Computed values

Crystal	Symmetry	System	Functional	Remark	Result
MnSb4O12	P2	temperature: 300	Boltzmann equation in the hybrid HSE06	without scattering by spins	Tr(κph)/3 at 300 K at the HSE06 level 5.21 W m-1 K-1; lattice thermal conductivity along the least conductive direction at 300 K (BTE, HSE06) 3.59 W m-1 K-1; max-to-min anisotropy ratio of the phonon thermal conductivity at 300 K from HSE06 BTE calculations 1.97
Ca3Al2P4	C2/c	-	PBEsol, with HSE06's band energies	-	acoustic-mode share of the resistance to electron transport, to the nearest 5 percent 5 %; electron momentum relaxation time 17 fs; mobility of electrons along the most favourable axis, calculated with full matrix elements 42 cm² V⁻¹ s⁻¹; thermopower magnitude at an electron density of 10¹⁸ cm⁻³ from the same model 450 μV/K; n-type density-of-states effective mass from HSE06 bands 0.99 m₀; acoustic-phonon contribution to the hole resistivity, to the nearest 5% 0.00 %
RbPrTe4	P4/nbm	-	HSE06	4f levels left out	calculated lowest direct bandgap 1.59 eV
tetragonal CuBe₂GaTe₄	I-42m, No. 121	-	r2SCAN	-	ε_elec from r2SCAN 8.68
SnGeO4	Cmmm	-	r2SCAN+rVV10	-	magnetic moment 0.00 μB per atom
orthorhombic Cs₂CaSe₂	Ibam, No. 72	-	r2SCAN+rVV10	-	κL along the highest-κ direction at 300 K (r2SCAN, BTE) 0.83 W m-1 K-1
Sc3Ni4Ge4	Immm	(013) surface, no spin	r2SCAN	-	work function Φ 3.21 eV
NdNiSiN	P4/nmm	(101) surface, no spin	PBEsol	-	specific surface energy 1.83 J/m²
HfNi2ZnAl4	I4/mmm	-	r2SCAN	-	magnetic moment 0.00 μB per atom
CCl2F2	Fdd2	-	HSE06+D3	-	calculated electronic band gap 7.44 eV
cubic YGa₃(111) surface	Pm-3m, No. 221	-	r2SCAN	-	specific surface energy 0.91 J/m²
tetragonal Ac₅GaTe₄	I4/m, No. 87	-	r2SCAN+rVV10	-	magnetic moment 0.00 μB per atom